Calculated properties

1. MgY2CoO6 (R-3): PBEsol electronic density of states near the Fermi level (within about 0.2 eV) 0.519 states/eV per atom, spin polarisation near the Fermi level -99.58 %, G_Hill 60.96 GPa, modulus of elasticity (Hill average) 161.7 GPa, elastic constant C11 283.4 GPa, elastic constant C12 124.4 GPa
2. AuAlS2 (P2/c), (110) facet, 12.6 Å thin film: optPBE-vdW IP 6.1 eV